| Crystal | Space group | Case | Method | Remark | Result |
|---|---|---|---|---|---|
| Ir$_{4}$Rh | R$\bar{3}$m, #166 | - | HSE06 | - | DOS near E$_{F}$ (about ±0.2 eV) 0.762 states/eV per atom |
| Cu$_{2}$Al$_{3}$ | P$\bar{3}$m1, #164 | (11$\bar{2}$0) face, 4.1 Å film | HISS | - | DOS near E$_{F}$ (about ±0.2 eV) 0.260 states/eV per atom |
| HfSbSe$_{4}$ | C2/m, #12 | - | optB88-vdW | - | DOS near E$_{F}$ (about ±0.2 eV) 0.451 states/eV per atom; G$_{H}$ 15.89 GPa; aggregate Young's modulus Y (VRH) 40.91 GPa; isotropic Poisson ratio (VRH) 0.287 |
| Pd$_{7}$In | I4/mmm, #139 | (100) face, 5.9 Å film | vdW-DF-cx | - | DOS near E$_{F}$ (about ±0.2 eV) 1.446 states/eV per atom |
| Ti$_{2}$InS | R3m, #160 | (11$\bar{2}$0) face, 10.0 Å film | PBEsol | - | DOS near E$_{F}$ (about ±0.2 eV) 0.779 states/eV per atom |
| RuPt$_{2}$ | I4/mmm, #139 | (001) face, 17.5 Å film | HSE06 | - | DOS near E$_{F}$ (about ±0.2 eV) 0.925 states/eV per atom |
| Sc$_{6}$RuGa$_{2}$ | P$\bar{6}$2m, #189 | (10$\bar{1}$0) face, 13.2 Å film | LDA | - | DOS near E$_{F}$ (about ±0.2 eV) 1.360 states/eV per atom |
| LaYCo$_{2}$ | Amm2, #38 | (010) face, 4.0 Å film | PBEsol | doubtful | DOS near E$_{F}$ (about ±0.2 eV) 1.214 states/eV per atom |
| ZrPd2Cu | Pmmn | (100) surface, 9.1 Å film | HLE17 | - | DOS near E$_{F}$ (about ±0.2 eV) 0.539 states/eV per atom |
| SnMoSe$_{4}$ | Cm, #8 | - | r²SCAN+rVV10 | - | DOS near E$_{F}$ (about ±0.2 eV) 0.412 states/eV per atom |
| Pt$_{2}$Ni | I4$_{1}$/amd, #141 | (001) face, 11.4 Å film | r²SCAN+rVV10 | - | DOS near E$_{F}$ (about ±0.2 eV) 1.051 states/eV per atom; degree of spin polarisation around E$_{F}$ -58.06 %; maximum local spin moment 1.059 Bohr magnetons |
| Ti$_{2}$MoCu | Fm$\bar{3}$m, #225 | (110) face, 4.3 Å film | HSEsol | - | DOS near E$_{F}$ (about ±0.2 eV) 0.827 states/eV per atom |
| V$_{4}$Ni$_{2}$P$_{3}$ | Amm2, #38 | - | HSE06 | - | DOS near E$_{F}$ (about ±0.2 eV) 0.447 states/eV per atom |
| Mg$_{8}$ScPt$_{6}$ | R$\bar{3}$, #148 | (11$\bar{2}$0) face, 7.7 Å film | rMS-RPBEl | - | DOS near E$_{F}$ (about ±0.2 eV) 0.425 states/eV per atom |
| Ti$_{3}$FeRh$_{2}$ | P4/mmm, #123 | (101) face, 5.6 Å film | HISS | doubtful | DOS near E$_{F}$ (about ±0.2 eV) 0.350 states/eV per atom |
| Hf4Rh3Zn | I4/mmm | (100) surface, 11.6 Å film | vdW-DF3-opt2 | - | DOS near E$_{F}$ (about ±0.2 eV) 0.669 states/eV per atom |
| SrCaPtAl | R3m | (11-20) surface, 6.5 Å film | LDA | doubtful | DOS near E$_{F}$ (about ±0.2 eV) 0.839 states/eV per atom |
| YMnVSi$_{2}$ | I$\bar{4}$m2, #119 | - | r2SCAN | doubtful | DOS near E$_{F}$ (about ±0.2 eV) 0.493 states/eV per atom; degree of spin polarisation around E$_{F}$ -34.74 %; G$_{H}$ 61.87 GPa; aggregate Young's modulus Y (VRH) 154.2 GPa; C11 140.4 GPa; C12 88.65 GPa |
| Co$_{2}$Ag$_{2}$Cu | - | thin film exposing the (001) face, about 11 Å thick (on the ordered crystal's own axes) | PBEsol | - | DOS near E$_{F}$ (about ±0.2 eV) 1.138 states/eV per atom; degree of spin polarisation around E$_{F}$ -72.16 %; maximum local spin moment 1.782 Bohr magnetons |
| Au2GeBi2 | P-1 | (100) surface, 7.9 Å film | HLE17 | - | DOS near E$_{F}$ (about ±0.2 eV) 0.372 states/eV per atom |
| LaBi3 | I4/mmm | (100) surface, 11.8 Å film | r²SCAN+SOC | - | DOS near E$_{F}$ (about ±0.2 eV) 0.566 states/eV per atom |
| Co2Pd2Ni5 | - | (100) film, about 10 Å thick (on the ordered crystal's own axes), with Pt for the outermost Co | WC | - | DOS near E$_{F}$ (about ±0.2 eV) 1.419 states/eV per atom; degree of spin polarisation around E$_{F}$ -74.40 %; maximum local spin moment 1.785 Bohr magnetons |
| V$_{2}$WMo$_{2}$ | R$\bar{3}$m, #166 | (0001) face, 17.7 Å film | r2SCAN | - | DOS near E$_{F}$ (about ±0.2 eV) 0.712 states/eV per atom |
| CaAg$_{2}$Ga | R$\bar{3}$m, #166 | (10$\bar{1}$0) face, 6.5 Å film | PBEsol | - | DOS near E$_{F}$ (about ±0.2 eV) 0.514 states/eV per atom |
| Ti$_{3}$In | Fm$\bar{3}$m, #225 | (110) face, 6.9 Å film | AM05 | - | DOS near E$_{F}$ (about ±0.2 eV) 1.431 states/eV per atom; degree of spin polarisation around E$_{F}$ 1.42 % |
| TaRh2 | Cmcm | - | r²SCAN+SOC | - | DOS near E$_{F}$ (about ±0.2 eV) 0.623 states/eV per atom |
| CrAl | P4/nmm | (100) surface, 11.9 Å film | HSE06 | - | DOS near E$_{F}$ (about ±0.2 eV) 0.411 states/eV per atom |
| Au5CuSn6 | P-31m | (10-10) surface, 19.3 Å film | optPBE-vdW | doubtful | DOS near E$_{F}$ (about ±0.2 eV) 0.417 states/eV per atom |
| Hf$_{2}$NiZnN | P4/nmm, #129 | (100) face, 6.8 Å film | PBEsol | - | DOS near E$_{F}$ (about ±0.2 eV) 0.618 states/eV per atom |
| Nb$_{4}$W$_{2}$Mo$_{3}$ | P$\bar{3}$m1, #164 | - | r²SCAN+SOC | - | DOS near E$_{F}$ (about ±0.2 eV) 0.516 states/eV per atom |
| Cu$_{3}$Sn | P6$_{3}$/mmc, #194 | (11$\bar{2}$0) face, 5.5 Å film | PBEsol | - | DOS near E$_{F}$ (about ±0.2 eV) 0.373 states/eV per atom |
| Fe3CoNi | P4mm | (110) surface, 5.2 Å film | HSE06 | - | DOS near E$_{F}$ (about ±0.2 eV) 0.241 states/eV per atom; degree of spin polarisation around E$_{F}$ -23.81 %; maximum local spin moment 3.381 Bohr magnetons |